According to rev-vdW-DF2, Ti(HCl)CpNCl2 adsorbed on N/Ti-terminated TiN(100) (remark: some starts fell apart, so it may be short-lived) has a d_min(Ti–N), adsorbate Ti to surface N of 2.02 Å, a shortest bond from adsorbate Ti to surface Ti of 2.77 Å, a d_min(C–Ti), adsorbate C to surface Ti of 2.43 Å, a d_min(Cl–Ti), adsorbate Cl to surface Ti of 2.48 Å, a d_min(N–Ti), adsorbate N to surface Ti of 1.85 Å and an intra-adsorbate Ti–C bond length of 2.57 Å.